hexagonal ScRbO2 in P63/mmc by r²SCAN → EFG tensor eigenvalue Vzz for Rb -17.1 ×10²¹ V/m², ηQ(Rb) 0.00, size of the Rb NMR quadrupolar coupling CQ 55.3 MHz, highest-frequency Rb NQR line 27.6 MHz, EFG tensor eigenvalue Vzz for Sc 3.41 ×10²¹ V/m², ηQ(Sc) 0.00
monoclinic AuAsTe4 in C2/m by r2SCAN+rVV10 → EFG tensor eigenvalue Vzz for As -1.72 ×10²¹ V/m², ηQ(As) 0.65, size of the As NMR quadrupolar coupling CQ 12.9 MHz, highest-frequency As NQR line 6.89 MHz